Simulation summary

NH2/NH-terminated a-Si3N4 (4.3 NH2 nm⁻², 4.3 NH nm⁻²), etch step (*N)2SiF2 + HF(g) + HF(g) → (*N)SiF3 + *NH + HF(g) (HF breaking the Si-N back bond, with a second HF as the proton's relay; once the site has reacted with 1 HF), attack on the 1.71 Å bond of the Si with pre-reaction bonds to F (1.59, 1.60 Å) and N (1.71, 1.73 Å), in a cell of 1.16 nm² | RPBE//r²SCAN+rVV10 (remark: not checked against measurements; its edge-sharing tetrahedra may be unusually reactive; one patch of a glass that a learned potential made; one site of one small amorphous model; the surface is metastable, as it has a lower form) | E_rxn (non-interacting products minus non-interacting reactants): -0.65 eV | final-state energy relative to the separated reactants (products still adsorbed): -0.77 eV
Ni(TMEDA)Cl2* + Al(C2H5)3* → Ni(TMEDA)Cl* + Al(C2H5)3Cl* on Al-terminated NiAl(100), tmeda: tetramethylethylenediamine | rev-vdW-DF2 (remark: this method puts whole depositions too far uphill) | surface reaction energy ΔE, each adsorbate in its own cell: -0.22 eV